In₂GaAl₃P₆ in Pm, monoclinic, neutral V(Al) (site 1 of 3), 24-atom supercell
functional: r2SCAN+rVV10
remark: doubtful: the moment doesn't fit the electron count, so bands are partly filled on this k-mesh
total magnetic moment per cell: 0.778 Bohr magnetons
highest spin moment of any atom: 0.400 Bohr magnetons

CdZn₃Se₂Te₂ in Amm2, orthorhombic, neutral V(Cd), 32-atom supercell
functional: LDA
total magnetic moment per cell: 0.002 Bohr magnetons
highest spin moment of any atom: 0.000 Bohr magnetons

CeSeH in P6₃/mmc, hexagonal, Te(Se), substitution level 1/8
functional: r2SCAN
total magnetic moment per cell: 7.999 Bohr magnetons
highest spin moment of any atom: 0.969 Bohr magnetons

Li₄SrBi₂ in R3̄m, rhombohedral, neutral V(Bi), 49-atom supercell
functional: TM
remark: doubtful
total magnetic moment per cell: 0.249 Bohr magnetons
highest spin moment of any atom: 0.003 Bohr magnetons

MgY₂O₄ in Imma, orthorhombic, Zr(Y) (6-fold site), substitution level 1/8
functional: AM05
remark: doubtful
total magnetic moment per cell: 0.049 Bohr magnetons
highest spin moment of any atom: 0.015 Bohr magnetons

TiMnO₄ in I4̄m2, tetragonal, vanadium-on-Mn substitution, substitution level 1/5
functional: r2SCAN
total magnetic moment per cell: 13 Bohr magnetons
highest spin moment of any atom: 3.033 Bohr magnetons

ε-indium monoselenide, Cu(Se) (site 1 of 2), substitution level 1/16
functional: EV93
remark: doubtful: the moment doesn't fit the electron count, so bands are partly filled on this k-mesh
total magnetic moment per cell: 0.783 Bohr magnetons
highest spin moment of any atom: 0.068 Bohr magnetons

MgZn₃Sn₂O₈ in C2/m, monoclinic, neutral V(Sn), 28-atom supercell
functional: optB88-vdW
total magnetic moment per cell: 4.001 Bohr magnetons
highest spin moment of any atom: 0.635 Bohr magnetons